r2SCAN meta-GGA run on Al7CrO12 in R-3, no. 148 finished: shear modulus = 157 GPa, Young's modulus E = 391 GPa